DFT results

Task: estimate the PET-OMat-S (machine-learned potential) result for SrNiRuGe2 (No. 119).
Answer: minimum optical phonon frequency ω_min at the Γ point (imaginary modes negative) 125.0 cm^-1

Q: What does PBEsol+DMFT give for TlAgMnSnBr6 (No. 146)?
A: The theoretical VBM–CBM gap is 2.88 eV.

Q: What does OFR2 give for CdHfNbC (No. 10)?
A: The volume per atom is 16.3 Å^3/atom.

Q: What does PBEsol give for MgAg2ZrSe4 (No. 82)?
A: The minimum optical phonon frequency ω_min at the Γ point (imaginary modes negative) is 19.66 cm^-1.

Task: estimate the HSE06 result for ZrFe6P4 (No. 187) (remark: doubtful: it includes the strain energy of another functional's geometry).
Answer: formation energy per atom -0.12 eV per atom

Task: estimate the MACE-MPA-0 (machine-learned potential) result for ScHfIrCo (No. 216) (+1% (110) biaxial strain).
Answer: energy difference ΔE with respect to the unstrained lattice 2.418 meV/atom and direction-averaged in-plane stress σ_ip (positive for tension) 2.305 GPa

Q: What does MS-B86bl give for Hf3Rh (Pm-3n)?
A: The N(E) within ~0.2 eV of E_F is 1.162 states/eV per atom.

Task: estimate the PBEsol result for GeC2N4 (No. 224) (remark: doubtful: two programs disagree under PBEsol).
Answer: formation energy per atom 0.26 eV per atom

Task: estimate the HISS result for Ba2UP2O10 (No. 12).
Answer: theoretical VBM–CBM gap 5.58 eV

Q: What does LDA give for NaAgTe (No. 67) (remark: doubtful: it includes the strain energy of another functional's geometry)?
A: The formation energy per atom is -0.35 eV per atom.

Task: estimate the r2SCAN result for NbV2C (No. 63).
Answer: unit-cell parameter a 3.090 angstrom, b-axis length 8.873 angstrom, c-axis lattice parameter 6.925 angstrom, crystal density 7.235 g/cc and average nearest-neighbor distance ⟨d_NN⟩ 2.248 angstrom

Task: estimate the PBEsol result for Pb2SnHf3O9 (No. 123).
Answer: formation energy per atom -2.60 eV per atom

Task: estimate the TPSS result for Y2CoNi4Si3 (P-4m2).
Answer: N(E) within ~0.2 eV of E_F 0.736 states/eV per atom, spin polarization around the Fermi energy -11.09 % and maximum spin magnetic moment on a single atom 1.638 μ_B

Task: estimate the r2SCAN0 result for Sr2BiNbO6 (No. 12).
Answer: theoretical VBM–CBM gap 3.96 eV

Q: What does optB88-vdW give for Sb2InSn (No. 123) (-1% (001) biaxial strain) (remark: doubtful)?
A: The energy difference ΔE with respect to the unstrained lattice is 2.151 meV/atom.

Q: What does HSE06 give for FeNi5As (No. 123) (remark: doubtful: it includes the strain energy of another functional's geometry)?
A: The formation energy per atom is -0.20 eV per atom.

Q: What does WC give for La2CrRu3P4 (No. 115)?
A: The net magnetization is 0.24 μB per atom.

Q: What does r2SCAN+D3(BJ) give for C14H4S12 (P-1) (+3% uniaxial strain along [010], other dimensions held) (remark: doubtful: the cells may differ in a second way, such as a distortion that only some of them made, so their differences needn't come from the stated change)?
A: The effective mass of electrons is 2.66 m_e.

Task: estimate the r2SCAN result for Ti6C3S2 (No. 12) (-1% (100) biaxial strain).
Answer: unit-cell parameter a 5.515 angstrom, b-axis length 9.400 angstrom, c-axis lattice parameter 5.811 angstrom, crystal density 4.490 g/cc, average nearest-neighbor distance ⟨d_NN⟩ 2.158 angstrom and shortest C–neighbor distance in the first coordination shell 2.092 angstrom

Q: What does evGW@r2SCAN give for GeSiCSn (I212121) (+2% uniaxial strain along [010])?
A: The theoretical smallest direct gap is 1.352 eV.

Task: estimate the HSE06+D3(BJ) result for SbS (No. 186) (remark: doubtful: it includes the strain energy of another functional's geometry).
Answer: relative energy vs. the P-3m1 polymorph 556.3 meV/atom

Q: What does r2SCAN give for BaPbCo2O6 (P-6m2) (no spin)?
A: The N(E) within ~0.2 eV of E_F is 1.210 states/eV per atom and the relative energy (reference: run with ferromagnetic initial moments) is 215.7 meV per Co atom.

Task: estimate the PBEsol result for Cu6Hf2TaAs6 (No. 162) (-1.5% (11-20) biaxial strain).
Answer: N(E) within ~0.4 eV of E_F 0.365 states/eV per atom, energy difference ΔE with respect to the unstrained lattice 4.055 meV/atom and direction-averaged in-plane stress σ_ip (positive for tension) -2.671 GPa

Q: What does HSE06 give for Al4BAs3Sb2 (No. 8)?
A: The theoretical VBM–CBM gap is 1.24 eV.